Simulation summary

aluminum nitride, Ge atom occupying a N lattice site (Ge_{N}), charge 0, spin 1/2, about C1 symmetry, nucleus: Al with 4 N at 1.87 to 1.90 Å, 4.83 Å from the atom with the most spin by HSE (remark: the sign means little, as η is near 1) → aluminum-27 nuclear quadrupole coupling eQV_zz/h 2.22 MHz, η 0.94
alpha-Al2O3 (space group R-3c), In on Al's site, charge -1, spin 1/2, about C3 symmetry, nucleus: Al with 6 O at 1.85 to 1.99 Å, 4.84 Å from the atom with the most spin, mean of 3 alike by HSE (remark: this charge is never the stable one) → aluminum-27 nuclear quadrupole coupling eQV_zz/h 2.40 MHz, η 0.46, Voronoi spin population of the atom 0.002 electrons, s-orbital spin population in the atom's PAW sphere 0.001 electrons
β-Si3N4 (space group P63/m), Al on Si's site next to C on N's site, charge +1, spin 1/2, on the N site with 3 Si at a mean 1.73 Å, about C1 symmetry, nucleus: Al with 3 N at 1.78 to 1.79 Å and 1 C at 2.26 Å, part of the defect, 2.26 Å from the atom with the most spin by HSE → aluminum-27 nuclear quadrupole coupling eQV_zz/h 22.3 MHz, η 0.19, Voronoi spin population of the atom 0.065 electrons, s-orbital spin population in the atom's PAW sphere 0.002 electrons, PAW-sphere p spin population of the atom 0.019 electrons, d contribution to the site's PAW-sphere spin magnetisation 0.014 electrons
gallium nitride, Al atom occupying a Ga lattice site next to a native N interstitial (Al_{Ga}–N_{i}), charge +2, spin 1/2, about C1 symmetry, nucleus: Al with 4 N at 1.84 to 1.91 Å, part of the defect, 1.91 Å from the atom with the most spin by r²SCAN on HSE06 geometries → aluminum-27 nuclear quadrupole coupling eQV_zz/h 18.4 MHz, Voronoi spin population of the atom 0.011 electrons